Computed values

## tetragonal In4PS3 in I4/mmm, no. 139
DFT-r2SCAN results
relative spread of the superconducting gap over the Fermi surface (r2SCAN, with any SOC correction): 51 %
clean-limit London penetration depth (r2SCAN, with any spin-orbit correction): 46 nm
intrinsic coherence length ξ_0 (r²SCAN, SOC-corrected where applicable): 65 nm
r2SCAN λ⟨ω²⟩ with spin-orbit correction where applied: 283 meV²
logarithmic average phonon frequency ω_log in r2SCAN, including any spin-orbit correction: 14.6 meV
J_d (clean limit): 74.5 MA/cm²

## rhombohedral TiNbC2 in R-3m, no. 166
DFT-r2SCAN results
relative spread of the superconducting gap over the Fermi surface (r2SCAN, with any SOC correction): 37 %
clean-limit London penetration depth (r2SCAN, with any spin-orbit correction): 42 nm
intrinsic coherence length ξ_0 (r²SCAN, SOC-corrected where applicable): 120 nm
r2SCAN λ⟨ω²⟩ with spin-orbit correction where applied: 1313 meV²
logarithmically averaged phonon energy ħω_log: 36.4 meV

## hexagonal ordered Sc1.5Ga0.5N in P63/mmc, no. 194
DFT-r2SCAN results
relative spread of the superconducting gap over the Fermi surface (r2SCAN, with any SOC correction): 201 %
clean-limit London penetration depth (r2SCAN, with any spin-orbit correction): 72 nm
intrinsic coherence length ξ_0 (r²SCAN, SOC-corrected where applicable): 54 nm
r2SCAN λ⟨ω²⟩ with spin-orbit correction where applied: 365 meV²
logarithmically averaged phonon energy ħω_log: 6.65 meV

## Li8Cd3 in R-3m
DFT-r2SCAN results
relative spread of the superconducting gap over the Fermi surface (r2SCAN, with any SOC correction): 30 %
clean-limit London penetration depth (r2SCAN, with any spin-orbit correction): 42 nm
intrinsic coherence length ξ_0 (r²SCAN, SOC-corrected where applicable): 400 nm
r2SCAN λ⟨ω²⟩ with spin-orbit correction where applied: 241 meV²
logarithmic average phonon frequency ω_log in r2SCAN, including any spin-orbit correction: 9.6 meV

## Zr4TiN5 in I4/m
DFT-r2SCAN results
relative spread of the superconducting gap over the Fermi surface (r2SCAN, with any SOC correction): 43 %
London magnetic penetration depth of the defect-free crystal: 37 nm
intrinsic coherence length ξ_0 (r²SCAN, SOC-corrected where applicable): 35 nm
r2SCAN λ⟨ω²⟩ with spin-orbit correction where applied: 1161 meV²
logarithmic average phonon frequency ω_log in r2SCAN, including any spin-orbit correction: 24.2 meV

## orthorhombic Sr4Ga3Ge in Pmm2, no. 25
DFT-r2SCAN results
relative spread of the superconducting gap over the Fermi surface (r2SCAN, with any SOC correction): 93 %
clean-limit London penetration depth (r2SCAN, with any spin-orbit correction): 106 nm
intrinsic coherence length ξ_0 (r²SCAN, SOC-corrected where applicable): 321 nm
r2SCAN λ⟨ω²⟩ with spin-orbit correction where applied: 73 meV²
logarithmic average phonon frequency ω_log in r2SCAN, including any spin-orbit correction: 10.2 meV

## In3S4 in Fd-3m
DFT-r2SCAN results
relative spread of the superconducting gap over the Fermi surface (r2SCAN, with any SOC correction): 40 %
clean-limit London penetration depth (r2SCAN, with any spin-orbit correction): 87 nm
intrinsic coherence length ξ_0 (r²SCAN, SOC-corrected where applicable): 22 nm
r2SCAN λ⟨ω²⟩ with spin-orbit correction where applied: 367 meV²
logarithmic average phonon frequency ω_log in r2SCAN, including any spin-orbit correction: 9.9 meV
J_d (clean limit): 59 MA/cm²

## Ti3VC4 in Cmmm
DFT-r2SCAN results
relative spread of the superconducting gap over the Fermi surface (r2SCAN, with any SOC correction): 88 %
clean-limit London penetration depth (r2SCAN, with any spin-orbit correction): 52 nm
intrinsic coherence length ξ_0 (r²SCAN, SOC-corrected where applicable): 178 nm
r2SCAN λ⟨ω²⟩ with spin-orbit correction where applied: 1190 meV²
logarithmic average phonon frequency ω_log in r2SCAN, including any spin-orbit correction: 37.2 meV
superconducting thermodynamic critical field B_c at T = 0 K: 28 mT

## monoclinic Zr4Zn2O in C2/m, no. 12
DFT-r2SCAN results
relative spread of the superconducting gap over the Fermi surface (r2SCAN, with any SOC correction): 47 %
clean-limit London penetration depth (r2SCAN, with any spin-orbit correction): 73 nm
intrinsic coherence length ξ_0 (r²SCAN, SOC-corrected where applicable): 37 nm
r2SCAN λ⟨ω²⟩ with spin-orbit correction where applied: 275 meV²
logarithmic average phonon frequency ω_log in r2SCAN, including any spin-orbit correction: 14.5 meV
J_d (clean limit): 51 MA/cm²

## MgSc2S3 in P-3m1
DFT-r2SCAN results
relative spread of the superconducting gap over the Fermi surface (r2SCAN, with any SOC correction): 99 %
clean-limit London penetration depth (r2SCAN, with any spin-orbit correction): 77 nm
intrinsic coherence length ξ_0 (r²SCAN, SOC-corrected where applicable): 137 nm
r2SCAN λ⟨ω²⟩ with spin-orbit correction where applied: 268 meV²
logarithmic average phonon frequency ω_log in r2SCAN, including any spin-orbit correction: 18.1 meV
superconducting thermodynamic critical field B_c at T = 0 K: 24 mT

## hexagonal Zr2SiN in P63/mmc, no. 194
DFT-r2SCAN results
relative spread of the superconducting gap over the Fermi surface (r2SCAN, with any SOC correction): 58 %
clean-limit London penetration depth (r2SCAN, with any spin-orbit correction): 47 nm
intrinsic coherence length ξ_0 (r²SCAN, SOC-corrected where applicable): 82 nm
r2SCAN λ⟨ω²⟩ with spin-orbit correction where applied: 570 meV²
logarithmic average phonon frequency ω_log in r2SCAN, including any spin-orbit correction: 18.2 meV

## Nb4CoGe in P4/mcc
DFT-r2SCAN results
relative spread of the superconducting gap over the Fermi surface (r2SCAN, with any SOC correction): 37 %
clean-limit London penetration depth (r2SCAN, with any spin-orbit correction): 111 nm
intrinsic coherence length ξ_0 (r²SCAN, SOC-corrected where applicable): 46 nm
r2SCAN λ⟨ω²⟩ with spin-orbit correction where applied: 244 meV²
logarithmic average phonon frequency ω_log in r2SCAN, including any spin-orbit correction: 17.9 meV
superconducting thermodynamic critical field B_c at T = 0 K: 50 mT

## tetragonal Sc2RhAl in P4/mmm, no. 123
DFT-r2SCAN results
relative spread of the superconducting gap over the Fermi surface (r2SCAN, with any SOC correction): 199 %
clean-limit London penetration depth (r2SCAN, with any spin-orbit correction): 55 nm
intrinsic coherence length ξ_0 (r²SCAN, SOC-corrected where applicable): 263 nm
λ × mean-squared phonon energy: 164 meV²
logarithmic average phonon frequency ω_log in r2SCAN, including any spin-orbit correction: 10.6 meV

## tetragonal Nb2S in P4/nmm, no. 129
DFT-r2SCAN results
relative spread of the superconducting gap over the Fermi surface (r2SCAN, with any SOC correction): 132 %
clean-limit London penetration depth (r2SCAN, with any spin-orbit correction): 75 nm
ξ_clean: 32.7 nm
r2SCAN λ⟨ω²⟩ with spin-orbit correction where applied: 343 meV²
logarithmic average phonon frequency ω_log in r2SCAN, including any spin-orbit correction: 14.7 meV

## monoclinic ScZr5N6 in C2/m, no. 12
DFT-r2SCAN results
relative spread of the superconducting gap over the Fermi surface (r2SCAN, with any SOC correction): 43 %
clean-limit London penetration depth (r2SCAN, with any spin-orbit correction): 39 nm
intrinsic coherence length ξ_0 (r²SCAN, SOC-corrected where applicable): 92 nm
r2SCAN λ⟨ω²⟩ with spin-orbit correction where applied: 1101 meV²
logarithmic average phonon frequency ω_log in r2SCAN, including any spin-orbit correction: 32.4 meV
J_d (clean limit): 74 MA/cm²

## hexagonal LaPd2Ga3 in P6/mmm, no. 191
DFT-r2SCAN results
relative spread of the superconducting gap over the Fermi surface (r2SCAN, with any SOC correction): 98 %
clean-limit London penetration depth (r2SCAN, with any spin-orbit correction): 43 nm
intrinsic coherence length ξ_0 (r²SCAN, SOC-corrected where applicable): 591 nm
λ × mean-squared phonon energy: 91.5 meV²
logarithmic average phonon frequency ω_log in r2SCAN, including any spin-orbit correction: 11.8 meV

## La2Ni2Cd3 in Cmmm
DFT-r2SCAN results
relative spread of the superconducting gap over the Fermi surface (r2SCAN, with any SOC correction): 42 %
clean-limit London penetration depth (r2SCAN, with any spin-orbit correction): 59 nm
intrinsic coherence length ξ_0 (r²SCAN, SOC-corrected where applicable): 204 nm
r2SCAN λ⟨ω²⟩ with spin-orbit correction where applied: 68 meV²
logarithmic average phonon frequency ω_log in r2SCAN, including any spin-orbit correction: 7.8 meV
superconducting thermodynamic critical field B_c at T = 0 K: 21 mT

## hexagonal Sc5Ru3 in P63/mcm, no. 193
DFT-r2SCAN results
relative spread of the superconducting gap over the Fermi surface (r2SCAN, with any SOC correction): 38 %
clean-limit London penetration depth (r2SCAN, with any spin-orbit correction): 92 nm
intrinsic coherence length ξ_0 (r²SCAN, SOC-corrected where applicable): 116 nm
r2SCAN λ⟨ω²⟩ with spin-orbit correction where applied: 143 meV²
logarithmically averaged phonon energy ħω_log: 12.8 meV

## tetragonal V8Ru in I4/mmm, no. 139
DFT-r2SCAN results
relative spread of the superconducting gap over the Fermi surface (r2SCAN, with any SOC correction): 28 %
clean-limit London penetration depth (r2SCAN, with any spin-orbit correction): 47 nm
intrinsic coherence length ξ_0 (r²SCAN, SOC-corrected where applicable): 21 nm
r2SCAN λ⟨ω²⟩ with spin-orbit correction where applied: 532 meV²
logarithmic average phonon frequency ω_log in r2SCAN, including any spin-orbit correction: 19.9 meV
J_d (clean limit): 213.31 MA/cm²

## orthorhombic Ti4CuO2 in Cmcm, no. 63
DFT-r2SCAN results
relative spread of the superconducting gap over the Fermi surface (r2SCAN, with any SOC correction): 57 %
clean-limit London penetration depth (r2SCAN, with any spin-orbit correction): 82 nm
intrinsic coherence length ξ_0 (r²SCAN, SOC-corrected where applicable): 66 nm
r2SCAN λ⟨ω²⟩ with spin-orbit correction where applied: 494 meV²
logarithmically averaged phonon energy ħω_log: 20.4 meV

## cubic Dy4AsS3 in Pm-3m, no. 221
DFT-r2SCAN results
relative spread of the superconducting gap over the Fermi surface (r2SCAN, with any SOC correction): 66 %
clean-limit London penetration depth (r2SCAN, with any spin-orbit correction): 42 nm
intrinsic coherence length ξ_0 (r²SCAN, SOC-corrected where applicable): 827 nm
r2SCAN λ⟨ω²⟩ with spin-orbit correction where applied: 149 meV²
logarithmically averaged phonon energy ħω_log: 13.0 meV

## Nb4AlC2 in Cmcm
DFT-r2SCAN results
relative spread of the superconducting gap over the Fermi surface (r2SCAN, with any SOC correction): 68 %
clean-limit London penetration depth (r2SCAN, with any spin-orbit correction): 70 nm
intrinsic coherence length ξ_0 (r²SCAN, SOC-corrected where applicable): 344 nm
r2SCAN λ⟨ω²⟩ with spin-orbit correction where applied: 591 meV²
logarithmic average phonon frequency ω_log in r2SCAN, including any spin-orbit correction: 25.4 meV

## spinel CuRh2S4 in Fd-3m
DFT-r2SCAN results
relative spread of the superconducting gap over the Fermi surface (r2SCAN, with any SOC correction): 28 %
clean-limit London penetration depth (r2SCAN, with any spin-orbit correction): 133 nm
intrinsic coherence length ξ_0 (r²SCAN, SOC-corrected where applicable): 48 nm
r2SCAN λ⟨ω²⟩ with spin-orbit correction where applied: 324 meV²
logarithmic average phonon frequency ω_log in r2SCAN, including any spin-orbit correction: 16.0 meV

## tetragonal La2ZnO2 in I4/mmm, no. 139
DFT-r2SCAN results
relative spread of the superconducting gap over the Fermi surface (r2SCAN, with any SOC correction): 62 %
clean-limit London penetration depth (r2SCAN, with any spin-orbit correction): 75 nm
intrinsic coherence length ξ_0 (r²SCAN, SOC-corrected where applicable): 94 nm
r2SCAN λ⟨ω²⟩ with spin-orbit correction where applied: 321 meV²
logarithmic average phonon frequency ω_log in r2SCAN, including any spin-orbit correction: 12.3 meV

## rhombohedral Ti3NbC4 in R-3m, no. 166
DFT-r2SCAN results
relative spread of the superconducting gap over the Fermi surface (r2SCAN, with any SOC correction): 30 %
clean-limit London penetration depth (r2SCAN, with any spin-orbit correction): 49 nm
intrinsic coherence length ξ_0 (r²SCAN, SOC-corrected where applicable): 319 nm
r2SCAN λ⟨ω²⟩ with spin-orbit correction where applied: 1214 meV²
logarithmically averaged phonon energy ħω_log: 40.4 meV

## hexagonal Ti3GeN2 in P63/mmc, no. 194
DFT-r2SCAN results
relative spread of the superconducting gap over the Fermi surface (r2SCAN, with any SOC correction): 54 %
clean-limit London penetration depth (r2SCAN, with any spin-orbit correction): 67 nm
intrinsic coherence length ξ_0 (r²SCAN, SOC-corrected where applicable): 108 nm
r2SCAN λ⟨ω²⟩ with spin-orbit correction where applied: 857 meV²
logarithmic average phonon frequency ω_log in r2SCAN, including any spin-orbit correction: 31.3 meV

## orthorhombic Ru3Al2B2 in Cmmm, no. 65
DFT-r2SCAN results
relative spread of the superconducting gap over the Fermi surface (r2SCAN, with any SOC correction): 117 %
clean-limit London penetration depth (r2SCAN, with any spin-orbit correction): 69 nm
intrinsic coherence length ξ_0 (r²SCAN, SOC-corrected where applicable): 31 nm
r2SCAN λ⟨ω²⟩ with spin-orbit correction where applied: 509 meV²
logarithmic average phonon frequency ω_log in r2SCAN, including any spin-orbit correction: 14.6 meV
J_d (clean limit): 69 MA/cm²

## Ti3Cu2 in I4/mmm
DFT-r2SCAN results
relative spread of the superconducting gap over the Fermi surface (r2SCAN, with any SOC correction): 94 %
clean-limit London penetration depth (r2SCAN, with any spin-orbit correction): 89 nm
intrinsic coherence length ξ_0 (r²SCAN, SOC-corrected where applicable): 4 nm
r2SCAN λ⟨ω²⟩ with spin-orbit correction where applied: 450 meV²
logarithmic average phonon frequency ω_log in r2SCAN, including any spin-orbit correction: 11.6 meV

## tetragonal ZrMoN in P4/nmm, no. 129
DFT-r2SCAN results
relative spread of the superconducting gap over the Fermi surface (r2SCAN, with any SOC correction): 75 %
clean-limit London penetration depth (r2SCAN, with any spin-orbit correction): 48 nm
intrinsic coherence length ξ_0 (r²SCAN, SOC-corrected where applicable): 329 nm
r2SCAN λ⟨ω²⟩ with spin-orbit correction where applied: 613 meV²
logarithmic average phonon frequency ω_log in r2SCAN, including any spin-orbit correction: 28.2 meV

## orthorhombic Sr3Ni4Cu2P6 in Immm, no. 71
DFT-r2SCAN results
relative spread of the superconducting gap over the Fermi surface (r2SCAN, with any SOC correction): 55 %
London magnetic penetration depth of the defect-free crystal: 65 nm
intrinsic coherence length ξ_0 (r²SCAN, SOC-corrected where applicable): 278 nm
r2SCAN λ⟨ω²⟩ with spin-orbit correction where applied: 245 meV²
logarithmic average phonon frequency ω_log in r2SCAN, including any spin-orbit correction: 16.2 meV

## orthorhombic Nb8Fe in Fmmm, no. 69
DFT-r2SCAN results
relative spread of the superconducting gap over the Fermi surface (r2SCAN, with any SOC correction): 34 %
clean-limit London penetration depth (r2SCAN, with any spin-orbit correction): 49 nm
intrinsic coherence length ξ_0 (r²SCAN, SOC-corrected where applicable): 68 nm
r2SCAN λ⟨ω²⟩ with spin-orbit correction where applied: 259 meV²
logarithmically averaged phonon energy ħω_log: 15.8 meV

## monoclinic Mg2Zr4O in C2/m, no. 12
DFT-r2SCAN results
relative spread of the superconducting gap over the Fermi surface (r2SCAN, with any SOC correction): 93 %
clean-limit London penetration depth (r2SCAN, with any spin-orbit correction): 89 nm
intrinsic coherence length ξ_0 (r²SCAN, SOC-corrected where applicable): 129 nm
r2SCAN λ⟨ω²⟩ with spin-orbit correction where applied: 201 meV²
logarithmic average phonon frequency ω_log in r2SCAN, including any spin-orbit correction: 15.0 meV
J_d (clean limit): 9.9 MA/cm²